Calculated properties

| Compound | Space group | Case | experiment | Functional | Remark | Calculated band gap [eV] |
|---|---|---|---|---|---|---|
| CuCdSn₂Sb₄ | I4̄, No. 82 | - | - | HSE06 hybrid DFT | - | 0.00 |
| rhombohedral BaTiO₃ | - | -0.8% uniaxial strain along [1-100] | unstrained BaTiO3 (tetragonal, P4mm): band gap = 3.2 eV | DFT-LDA | - | 2.09 |
| ScSe | P6₃/mmc, No. 194 | - | - | LDA (VWN) | - | 0.00 |
| TiSe₃ | P2₁/m, No. 11 | +1.2% shear strain between [010] and [100] | - | TM | doubtful: the gap is so narrow that the bands may be crossed or inverted | 0.05 |
| CaIn₂SnO₆ | R3, No. 146 | +0.75% biaxial strain in the (10-10) plane | - | HISS | - | 4.25 |
| In₂Ga₃N₄Sb | R3m, No. 160 | - | - | r2SCAN+SOC | - | 0.00 |
| ZnSe | - | -1.5% uniaxial strain along [001] | unstrained ZnSe (F-43m): band gap = 2.8 eV (bulk) | GW (G₀W₀@HSE06) | - | 2.88 |
| MoNi | Pmma, No. 51 | on the lattice of MoIr | - | HSEsol | - | 0.00 |